Simulation summary

## B19 MoRh
HSE06 hybrid DFT results
remark: doubtful: it includes the strain energy of another functional's geometry
heat of formation: -0.22 eV atom⁻¹

## MgCu3Zn2, (10-10) slab, ~11 Å thick, outermost Cu replaced by Pt
r2SCAN meta-GGA results
vacuum work function: 4.48 eV

## rhombohedral Sc3InS (R-3m, #166), Bi_In, 1/7 substitution
r2SCAN+D3(BJ) results
energy of substitution: 0.38 eV

## HgZn2S3, (11-20) slab, roughly 8 angstroms thick, using the ordered phase's crystallographic axes, outermost sulfur atoms replaced by selenium
DFT (PBEsol) results
average distance from each atom to its closest neighbor: 2.317 Å
thickness between the outermost atoms: 7.057 Å
nearest-neighbour distance from a substitution site to the rest of the slab: 2.387 Å

## tetragonal Sc3ZnAl2 (P4/mmm, #123)
DFT (PBEsol) results
electronic DOS in a window of about ±0.4 eV centered on the Fermi energy: 0.569 states/eV per atom

## orthorhombic Y6Rh5Cu (0 1 0) (Cmmm, #65), 14.3 Å thick layer
r2SCAN+SOC results
electronic DOS in a window of about ±0.2 eV centered on the Fermi energy: 0.572 states/eV per atom

## CaBiSbO4 (Cm)
DFT-LDA results
average volume per atom: 15.7 Å³/atom

## monoclinic Li2BaSiSSe3 (Cm, #8)
DFT (PBEsol) results
heat of formation: -1.27 eV atom⁻¹

## rhombohedral PdNi2Ge4 (R-3m, #166)
rev-vdW-DF2 results
electronic DOS in a window of about ±0.4 eV centered on the Fermi energy: 0.360 states/eV per atom

## monoclinic Sc5MoN6 (C2/m, #12)
HSE06 hybrid DFT results
electronic DOS in a window of about ±0.4 eV centered on the Fermi energy: 0.318 states/eV per atom

## tetragonal RuCuAl4 (1 0 0) (P4/nbm, #125), 11.9 Å thick layer
DFT (PBEsol) results
average distance from each atom to its closest neighbor: 2.495 Å
separation of the film's two opposite outermost atomic planes: 10.24 Å
shortest nearest-neighbor distance: 2.449 Å

## tetragonal CoPtPdNi (1 0 0) (I-4m2, #119), 3.8 Å thick layer
PET-OMat-S (machine-learned potential) results
surface energy γ: 1.84 J/m²

## trigonal In2Ga4As3Sb3 (P31m, #157)
r2SCAN meta-GGA results
calculated VBM–CBM gap: 0.00 eV

## tetragonal CaRh2Al2 (P4/nmm, #129), V_Al^× (5-fold site), calculated in a cell of 30 atoms
MGGAC results
electronic DOS in a window of about ±0.4 eV centered on the Fermi energy: 0.385 states/eV per atom

## cubic Sc2Rh6B (1 1 1) (Fm-3m, #225), 9.1 Å thick layer
DFT (PBEsol) results
electronic DOS in a window of about ±0.2 eV centered on the Fermi energy: 0.942 states/eV per atom

## orthorhombic thallium oxychloride (TlOCl) (Pmmn, #59), freestanding sheet, 1-layer
r2SCAN+rVV10 results
electron affinity: 6.38 eV